Computed values

crystal & space group & case & method & remark & result \\
\hline
RuSi & Pm-3m & one He atom captured by the Si monovacancy, He coordination: 8 Ru + 6 Si & r2SCAN & - & Bader charge of He -0.09 e; Bader volume of He 4.8 Å³ \\
Mo & Im-3m & randomly distributed Ni_Mo substitutional defects, N_defects/N_sites = 3.0/100 & PBEsol & - & density of states at the Fermi level 0.64 states/(eV atom) \\
free-standing 1T-ZrS2 monolayer with Si at the S site & - & - & r2SCAN+rVV10 + spin-orbit coupling & one charge is never the lowest in HSE06 (negative U); such values missed their lab check & transition level above valence band (-1/-2) 1.57 eV; transition level below conduction band (-1/-2) -0.08 eV; transition level relative to the vacuum level (-1/-2) -5.19 eV \\
bare Ru(0001) & - & band of the bend of CH bonded to two C and Ru (mixed with the C-C stretch of CH bonded to two C and Ru; the highest in wavenumber of 6 such; 2 modes per cell) at the reacting site after the step RuCp2 → C10H9Ru* + H* (RuCp2 dissociates at a C-H bond of a ring), 1.0 nm² cell & rev-vdW-DF2 & such values missed their lab check in r2SCAN+rVV10; the product may have lower forms & harmonic wavenumber (intensity-weighted mean) 1397 cm-1 \\
W2C & P-31m & dissolved Sc, rich limits set by the pure elements or spontaneous vacancies, ignoring other compounds & optB86b-vdW on r2SCAN geometries & the same calculation in r2SCAN missed its lab check & equilibrium activation energy of diffusion by W vacancies, from its most stable site (W-rich) 4.74 eV; equilibrium activation energy of diffusion by W vacancies, from its most stable site (C-rich) 4.66 eV \\
IrCl(CO)3 adsorbate on the IrAl(110) slab with mixed Al–Ir termination and a pre-existing H adlayer of 7.8 atoms/nm² & - & lateral cell area: 1.02 nm² & optB88-vdW//rev-vdW-DF2 & the same calculation in rev-vdW-DF2 missed its lab check on clean surfaces; a bond is so stretched that an adsorbate may be little more than its pieces; an adsorbed state may be short-lived; it may split as it lands & change in adsorption energy from the clean surface (positive if weaker) 0.03 eV \\
C & Fd-3m & N on C's site, charge -1, C3v symmetry & r2SCAN & - & mean distance from N to 3 C neighbours (for the defect's N) 1.441 Å; net spin moment 0 μB \\
amorphous HfO2 bearing 6.7 fluorine atoms per square nanometer & - & Cl atom (bonded to Si, and to Hf of the surface) of intact adsorbed SiMe3Cl, surface concentration Γ = 0.84 nm⁻² & r2SCAN on r2SCAN+rVV10 geometries & one small patch, and a learned potential made the glass; the surface is metastable, as it has a lower form & Bader charge of Cl (ground state) -0.77 e; Bader charge of Cl (with the core hole, counting its charge) -0.01 e; adsorbate's gain of Bader electrons with the core hole (which overstates the charge transfer) 0.10 \\
β-Si3N4(10-10) with 4.5 NH2 and 4.5 NH per nm² & - & band of the N-H stretch of NH bonded to two Si (2 modes per cell) at the reacting site after the step N-H* + Hf(NMe2)4 → N-Hf(NMe2)3* + HNMe2, 1.3 nm² cell & r2SCAN+rVV10 & not checked against measurements; the product may have lower forms & infrared intensity (per cell, field normal to the surface) 39 km/mol \\
dissociation of adsorbed CHNH2 into adsorbed CNH2 and H on the Co/Si-terminated CoSi2(110) surface & - & - & harmonic transition-state theory on optB88-vdW//rev-vdW-DF2 & the same calculation in rev-vdW-DF2 missed its lab check on barriers & log10 of the forward rate constant in s⁻¹ (200 °C) 4.6; log10 of the forward rate constant in s⁻¹ (300 °C) 6.2; log10 of the forward rate constant in s⁻¹ (400 °C) 7.4; log10 of the backward rate constant in s⁻¹ (300 °C, per site at unit coverages) 8.8 \\
threefold-coordinated Si atom bonded to two Ge and one Si close to the interface between a HfO2/SiO2 bilayer and Si0.75Ge0.25(001) epitaxially strained to Si & - & 0.6 Å into the Si0.75Ge0.25 from interface 4, the lower (001) face of Si0.75Ge0.25 against SiO2, total charge 0, reaction: Si-F → bare Si + F in a nearby bond & RPBE & one path at one site in one model; not checked against measurements & reaction energy (final less initial state) 1.57 eV \\
thermal ALD process for TiSi2 with a TiCl4 dose, then a SiH2I2 dose, on Si/Ti-terminated C54-TiSi2(131) (cell axes a < b < c) & - & doses: 10 Pa for 2 s then 100 Pa for 10 s, with 5 s purges & a mean-field microkinetic model on rev-vdW-DF2 (worse than guessing on published processes) & this model missed its lab check; some by-products' volatility is assumed; whether it grows is reversed if a metal atom can join or leave the film with one halogen; no growth of TiSi2; that may be false, as this functional puts deposition too far uphill & net Si growth per cycle (400 °C) 0.13 atoms/nm²; net Ti growth per cycle (400 °C) 0.064 atoms/nm² \\
V2N & P-31m & vacancy-assisted Sb migration, replacing vanadium, with a vanadium-site vacancy as its partner & RPBE on r2SCAN geometries & not checked against measurements; activation energies built on it missed their lab check & migration barrier (along [001]) 3.98 eV; upper bound on the migration barrier (in all three dimensions) 4.07 eV; top of the highest hop in which the guest moves (above the lowest guest-vacancy pair) 3.98 eV \\
amorphous In-Zn mixed oxide with a molar In-to-Zn ratio of 1:1 & - & O atom (bonded to 3 In; 2.53 Å from the defect) at an O vacancy (charge +2; the missing O was bonded to 2 In and 2 Zn; nearest metals Zn at 2.1 Å, Zn at 2.2 Å, In at 2.3 Å, In at 2.8 Å and In at 3.3 Å) & LAK on r2SCAN geometries & such values missed their lab check; a learned potential made the glass & quadrupole coupling C_Q of ¹⁷O 3.78 MHz \\
amorphous SiO2 with 4.1 OH per nm² & - & etch step (*O)3SiF + PF5(g) → (*O)2SiF2 + *OPF4 (PF5 breaking the Si-O back bond), at the Si that starts bonded to F at 1.58, O at 1.60, O at 1.61 and O at 1.63 Å, whose 1.60 Å bond breaks, 1.45 nm² cell & r2SCAN+rVV10 & one patch of a glass that a learned potential made; one site of one small amorphous model; the reference surface relaxed to a lower form; the surface is metastable, as it has a lower form & length of the new Si-F bond in the product 1.56 Å; length of the new O-P bond in the product 1.56 Å \\
monoclinic ZrO2 & - & Si–H complex (Si_Zr–H_i), charge 0, spin 1/2, about C1 symmetry, nucleus: Si with 3 O at 1.63 to 1.66 Å and 1 Zr at 2.87 Å, part of the defect and with the most spin & DD-PBE0 on HSE06 geometries & this charge is never the stable one; the isotropic part lacks core polarization & isotropic ²⁹Si hyperfine coupling a -1050 MHz; axial ²⁹Si hyperfine coupling b (A∥ = a + 2b) -55.4 MHz \\
clean Si0.5Ge0.5(100)-p(2×2) with buckled dimers & - & O atom (bonded to Mo) of intact adsorbed MoO2Cl2, surface concentration Γ = 0.82 nm⁻² & r2SCAN ΔSCF on r2SCAN+rVV10 geometries & not checked against measurements; one random arrangement of the alloy; at best metastable, as a reacted form is lower & initial-state part of the O 1s shift (relative to O bonded to Mo in gaseous MoO2Cl2) 0.35 eV \\
bare Ir(111) & - & band of the symmetric C-H stretch of CH3 bonded to Si (3 modes per cell) at the reacting site before the step SiMe3* → SiMe2* + Me* (earlier: SiMe3(NMe2) dissociates at its bond to NMe2), 1.0 nm² cell & PBEsol & - & mean length of the stretching bonds 1.106 Å \\
gas-phase reaction Mg(SiH3)2 → Mg(SiH3) + SiH3 & - & - & a collision-limit estimate on ωB97M-V//PBE0-D3(BJ) & not checked against measurements & log10 of an upper bound on the high-pressure rate constant in s⁻¹ (400 °C) -1.8 \\
Si(111) surface capped with one H per outermost atom and then modified by adding HF at an areal density of 1.7 nm⁻² & - & recoil ejection of Si from the surface, kick along the outward normal to the Si atom and not to its ligands, which has 1 Si-Si, 2 Si-F and 1 Si-H bonds to the surface or its ligands and lies 0.65 Å below the highest atom, 1.15 nm² cell at 0 K, one trajectory after a recoil of 5.19 eV, the departing fragment being the kicked atoms with any ligands that hung on them, less any that have broken away & r2SCAN molecular dynamics & may be off, as the trajectory didn't conserve energy well & rise of the departing fragment (at 21.96 fs) 0.50 Å; rise of the departing fragment (at 49.67 fs) 1.01 Å; rise of the departing fragment (at 81.43 fs) 1.51 Å; rise of the departing fragment (at 118 fs) 2.00 Å \\
hydroxyl-covered α-Al2O3(0001) surface bearing 15.3 bridging OH groups nm⁻² & - & reaction O-H* + O-TaCl4* → (O)2TaCl3* + HCl (later ligand exchange; following O-H* + TaCl5 → O-TaCl4* + HCl; the grafted Ta is bonded to one O and two OH of the surface), lateral cell area of 1.37 nm² & r2SCAN+rVV10 & - & zero-point correction to the activation barrier -0.12 eV; zero-point correction to the reaction energy (to the separated products) -0.17 eV \\
GaF3(01-12) at its fivefold site & - & top Ga atom (originally bonded to 5 F) carrying 3 Me2amd (the surface has 3 F fewer; Me2amd = N,N'-dimethylacetamidinate), 2.01 nm² cell & r2SCAN+rVV10 & a state may be metastable & Bader charge of the Ga atom 2.00 e; total Bader charge of the ligands -1.40 e; outward displacement of the Ga atom 1.72 Å; length of the Ga atom's shortest bond to the surface 1.97 Å; number of the Ga atom's remaining bonds to the surface 3 \\
P atom occupying an Ti site in amorphous Ti35Al15N50 & - & avg. over sites & PBEsol on r2SCAN geometries & not checked against measurements; a learned potential made the glass & substitution energy (against bulk P and bulk Ti) 3.60 eV \\
cubic In2O3 & - & Au incorporated on the In sublattice, charge +1, spin 1/2, on the In site with 6 O at a mean 2.18 Å, about Ci symmetry, nucleus: O with 1 Au at 2.03 Å and 3 In at 2.22 to 2.27 Å, 2.03 Å from the atom with the most spin, mean of 4 alike & PBEsol on HSE06 geometries & this charge is never the stable one & isotropic ¹⁷O hyperfine coupling a -6.66 MHz; axial ¹⁷O hyperfine coupling b (A∥ = a + 2b) -4.37 MHz; quadrupole coupling eQVzz/h of ¹⁷O -6.95 MHz; net spin on the atom (in its Voronoi cell) 0.024 electrons \\
decomposition of AlH(CH3)2* to AlH(CH3)* + CH3* on Cp-covered Al/Ni-terminated NiAl(110) at 2.4 Cp/nm² & - & lateral cell area: 1.64 nm² & optB88-vdW//rev-vdW-DF2 & this method puts whole depositions too far uphill; the layer rearranges into a higher form than its reference, and a lower one may exist; the search may have missed a lower arrangement of the layer & reaction energy (each species adsorbed separately) 0.43 eV \\
Rh & Fm-3m & randomly distributed Hf_Rh substitutional defects, c = 12.0/100 per lattice site, no phonons, direction-averaged & r2SCAN + Kubo-Greenwood on PBEsol geometries & - & residual resistivity 39.3 μΩ cm; residual resistivity per defect concentration 3.3 μΩ cm per % of sites \\
wurtzite GaN & - & Ca–Si complex (Ca_Ga–Si_Ga), charge 0, C1 symmetry, local vibrational mode: the 8th highest of 9, in a phonon gap & r2SCAN & its lab check passed, but had no case like this & harmonic wavenumber 399 cm-1; harmonic wavenumber (³⁰Si in place of ²⁸Si at the defect's Si) 393 cm-1 \\
Co diffusion along the coincidence interface of Cu(001) with TiN(001) & - & 13:9 lattice match, 33.7° rotation, strains of 1.5% and 1.5% in TiN & PBEsol & the same calculation in r2SCAN missed its lab check; an idealized interface; may depend on the cell's width & energy of the Co interstitial or interstitialcy above the most stable state of Co there 0.39 eV \\
2H-WSe2 & - & Cl–O complex (Cl_Se–O_Se), 2H polytype, at the measured lattice, charge 0, Cs symmetry, local vibrational mode: the highest of 4, mainly a stretch of W-O & RPBE & - & harmonic wavenumber (72-site cell, one k-point) 489 cm-1 \\
Li atom occupying an Ti site in amorphous Ti35Al15N50 & - & avg. over sites & r2SCAN & not checked against measurements; a learned potential made the glass; only 1 site gave a value; sites were chosen for an easy hop of the host's atom & barrier to hop into a neighbouring Ti vacancy 0.33 eV \\
amorphous In-Ga-Zn-O (In:Ga:Zn = 2:1:2) & - & O atom (bonded to 2 In and 2 Zn at 1.99 to 2.21 Å), pristine structure from quench run 5 & HSE06 on r2SCAN geometries & such values missed their lab check; a learned potential made the glass & quadrupole coupling C_Q of ¹⁷O 2.46 MHz \\
HCN adsorbed on the Si-terminated (112) surface of tetragonal WSi2 precovered with Si at 14.5 nm⁻² & - & lateral cell area: 1.24 nm² & r2SCAN+rVV10//rev-vdW-DF2 & the same calculation in rev-vdW-DF2 missed its lab check on clean surfaces; an adsorbed state may be short-lived; the surface itself rearranges; the search may have missed a lower arrangement of the layer & change in adsorption energy from the clean surface (positive if weaker) -0.15 eV \\